* ZrSi2-type LuGe2, r2SCAN cell and atomic positions, with b > a > c: DFT-HSE06 mean Fermi velocity 9.97 ×10⁵ m/s
* IrSb in P6_3/mmc, r2SCAN-optimized geometry: LAK (remark: the lattice has imaginary phonons at 295 K in one or more functionals) mean Fermi velocity 9.39 ×10⁵ m/s
* Ti6Si2B in P-62m, r2SCAN structure: DFT-PBEsol mean Fermi velocity 2.92 ×10⁵ m/s
* Pt3Ge in I4/mcm, r2SCAN-optimized geometry: DFT-PBEsol (remark: the lattice has imaginary phonons at 295 K in one or more functionals) mean Fermi velocity 3.45 ×10⁵ m/s
* LuNiGe in Pnma, relaxed using the r2SCAN functional, b the shortest axis and c the longest: DFT-PBEsol mean Fermi velocity 4.44 ×10⁵ m/s
* Heusler Cu2ZrIn, r2SCAN-optimized geometry: DFT-HSE06 mean Fermi velocity 8.37 ×10⁵ m/s
* Lu4PdGa12 in Im-3m, r2SCAN-optimized geometry: LAK mean Fermi velocity 7.47 ×10⁵ m/s
* 1T-Nb2CS2 in P-3m1, r2SCAN-optimized geometry: DFT-r2SCAN (remark: without dispersion, so weakly bound layers or chains may lie too far apart) mean Fermi velocity 5.94 ×10⁵ m/s
* Li2RhIn in F-43m, r2SCAN-optimized geometry: r²SCAN + spin-orbit coupling mean Fermi velocity 8.34 ×10⁵ m/s
* MoAl12 in Im-3, r2SCAN-optimized geometry: LAK mean Fermi velocity 6.42 ×10⁵ m/s
* pyrite-type PtSb2 in Pa-3, r2SCAN structure: DFT-PBEsol (remark: it has a gap, or nearly one, in some functional, so may be no metal) mean Fermi velocity 4.01 ×10⁵ m/s
* Hf6PtAl2 in P-62m, r2SCAN-optimized geometry: LAK mean Fermi velocity 4.72 ×10⁵ m/s
* Zr5Pb3Si in P6_3/mcm, r2SCAN-optimized geometry: DFT-r2SCAN mean Fermi velocity 3.40 ×10⁵ m/s
* LiIr in P-6m2, r2SCAN-optimized geometry: r²SCAN + spin-orbit coupling mean Fermi velocity 6.45 ×10⁵ m/s
* ScRuSi in Pnma, relaxed using the r2SCAN functional, b the shortest axis and c the longest: DFT-r2SCAN mean Fermi velocity 2.94 ×10⁵ m/s
* BaRu2Ge2 in Fddd, r2SCAN structure, axes a < b < c: r²SCAN + spin-orbit coupling mean Fermi velocity 3.06 ×10⁵ m/s
* BaIn2 in Imma, structure optimized with r2SCAN, axes chosen so that c > b > a: LAK mean Fermi velocity 5.99 ×10⁵ m/s
* NaBi in P4/mmm, r2SCAN structure: DFT-r2SCAN (remark: without dispersion, so weakly bound layers or chains may lie too far apart; the lattice has imaginary phonons at 295 K in one or more functionals) mean Fermi velocity 14.6 ×10⁵ m/s
* rutile osmium(IV) oxide, r2SCAN-optimized geometry: r²SCAN + spin-orbit coupling mean Fermi velocity 3.62 ×10⁵ m/s
* SnNb3S6 in P6_322, r2SCAN-optimized geometry: LAK mean Fermi velocity 3.83 ×10⁵ m/s
* PtIn in C2/m, relaxed using the r2SCAN functional, b the shortest axis and a the longest: DFT-HSE06 mean Fermi velocity 9.02 ×10⁵ m/s
* BaZn2Si2 in I4/mmm, r2SCAN-optimized geometry: DFT-HSE06 mean Fermi velocity 9.31 ×10⁵ m/s
* Ni3Si in Pm-3m, r2SCAN structure: DFT-HSE06 mean Fermi velocity 2.34 ×10⁵ m/s
* CaPtGe in Pnma, relaxed using the r2SCAN functional, b the shortest axis and c the longest: DFT-HSE06 mean Fermi velocity 7.00 ×10⁵ m/s